Q: What does HSE06 on r2SCAN geometries give for an O atom (bonded to 1 In and 3 Zn; 3.06 Å from the defect) at an O vacancy (charge +2; the missing O was bonded to 2 In and 2 Zn; nearest metals Zn at 2.3 Å, Zn at 2.3 Å, In at 2.7 Å, In at 3.0 Å and Zn at 3.0 Å) in amorphous indium zinc oxide with an atomic In:Zn ratio of 1:2 (remark: such values missed their lab check; a learned potential made the glass)?
A: The ¹⁷O quadrupole coupling constant (C_Q) is -1.42 MHz.

Q: What does HSE06 on r2SCAN geometries give for an O atom (bonded to 4 Zn; 2.76 Å from the defect) at an O vacancy with one H 3.5 Å away (charge -1; as H on metal; the missing O was bonded to 1 In and 3 Zn; the metals nearest to the vacant site are In at 1.6 Å, Zn at 1.9 Å, Zn at 2.6 Å, Zn at 2.6 Å and Zn at 3.0 Å) in amorphous In-Zn oxide (In:Zn = 1:5) (remark: such values missed their lab check; a learned potential made the glass; metals trap two of the electrons, and in HSE06 such forms are almost never as stable as charge +1; includes a lasting rearrangement of the glass)?
A: The ¹⁷O quadrupole coupling constant (C_Q) is 1.93 MHz.

Task: estimate the DFT-r2SCAN result for an O atom (bonded to 4 In; 3.24 Å from the defect) at an O vacancy holding two H (charge 0; as two H on metals; the missing O was bonded to 3 In and 1 Ga; nearest metals Ga at 1.8 Å, In at 2.3 Å, In at 2.4 Å, In at 2.5 Å and In at 3.6 Å) in amorphous In-Ga-Zn oxide (In:Ga:Zn = 10:1:1) (remark: such values missed their lab check; a learned potential made the glass; includes a lasting rearrangement of the glass; the sign means little, as η is near 1).
Answer: ¹⁷O quadrupole coupling constant (C_Q) -2.67 MHz and asymmetry parameter η of the electric field gradient tensor 0.94

Task: estimate the HSE06 on r2SCAN geometries result for an O atom (bonded to 1 In, 1 Ga and 1 Zn; 3.35 Å from the defect) at an O vacancy holding one H (charge +1; as H on metal; the missing O was bonded to 2 In, 1 Ga and 1 Zn; nearest metals Ga at 1.9 Å, In at 2.3 Å, Zn at 2.5 Å, In at 2.7 Å and In at 3.9 Å) in a-InGaZnO (In:Ga:Zn = 4:1:1) (remark: such values missed their lab check; a learned potential made the glass).
Answer: ¹⁷O quadrupole coupling constant (C_Q) 6.07 MHz

Q: What does LAK on r2SCAN geometries give for an O atom (bonded to 1 In, 2 Ga and 1 Zn; 3.23 Å from the defect) at an O vacancy holding one H (charge +1; as H on metal; the missing O was bonded to 3 Ga; nearest metals Ga at 1.7 Å, Ga at 1.9 Å, Ga at 2.4 Å, Ga at 3.6 Å and Ga at 3.8 Å) in a-InGaZnO (In:Ga:Zn = 1:4:1) (remark: such values missed their lab check; a learned potential made the glass)?
A: The ¹⁷O quadrupole coupling constant (C_Q) is 2.79 MHz.

Task: estimate the HSE06 on r2SCAN geometries result for an O atom (bonded to 2 Ga and 1 Zn; 2.93 Å from the defect) at interstitial H (charge +1; as a hydroxyl; nearest metals Ga at 2.3 Å, Zn at 2.6 Å, Zn at 2.6 Å, Ga at 3.1 Å and Zn at 3.1 Å) in amorphous Ga-Zn oxide (Ga:Zn = 2:1) (remark: such values missed their lab check; a learned potential made the glass).
Answer: ¹⁷O quadrupole coupling constant (C_Q) 6.59 MHz

Task: estimate the LAK on r2SCAN geometries result for an O atom (bonded to 4 Ga; 3.60 Å from the defect) at two interstitial H from a split H2 (charge 0; as one H on metal and a hydroxyl; the metals nearest to either H are Ga at 1.6 Å, Ga at 2.4 Å, Ga at 2.5 Å, Zn at 2.8 Å and Ga at 3.0 Å) in amorphous gallium zinc oxide with an atomic Ga:Zn ratio of 5:1 (remark: such values missed their lab check; a learned potential made the glass).
Answer: ¹⁷O quadrupole coupling constant (C_Q) 3.23 MHz

Task: estimate the HSE06 on r2SCAN geometries result for an O atom (bonded to 2 In, 1 Ga and 1 Zn; 3.20 Å from the defect) at an O vacancy with one H 4.3 Å away (charge -1; as H on metal; the missing O was bonded to 2 In and 2 Zn; the metals nearest to the vacant site are In at 1.7 Å, Zn at 1.9 Å, Zn at 2.0 Å, Zn at 2.6 Å and Zn at 3.3 Å) in a-InGaZnO (In:Ga:Zn = 1:1:2) (remark: such values missed their lab check; a learned potential made the glass; it may ionize in a larger cell; metals trap two of the electrons, and in HSE06 such forms are almost never as stable as charge +1; includes a lasting rearrangement of the glass).
Answer: ¹⁷O quadrupole coupling constant (C_Q) 2.35 MHz